Within DFT-HSE06, an aluminum monovacancy in α-Al2O3 in #167 (charge +1, spin 1, about C1 symmetry, nucleus: Al with 6 O at 1.81 to 2.00 Å, 1.93 Å from the atom with the most spin) (remark: the state is in doubt) is found to have a quadrupole coupling constant CQ(²⁷Al) of 4.34 MHz, a η_EFG of 0.82, a spin density integrated over the atom's Voronoi cell of -0.007 electrons, a local s-channel spin population (PAW-sphere projection) of -0.002 electrons, a l = 1 component of the spin population in the atom's PAW sphere of -0.004 electrons and an integrated d spin density inside the atomic PAW sphere of -0.001 electrons.
Within DD-PBE0 on HSE06 geometries, an aluminum monovacancy complexed with substitutional oxygen on the nitrogen site in wurtzite AlN in #186 (charge -1, spin 1/2, about C1 symmetry, nucleus: Al with 4 N at 1.87 to 1.90 Å, 1.87 Å from the atom with the most spin) is found to have a quadrupole coupling constant CQ(²⁷Al) of 3.72 MHz and a spin density integrated over the atom's Voronoi cell of 0.000 electrons.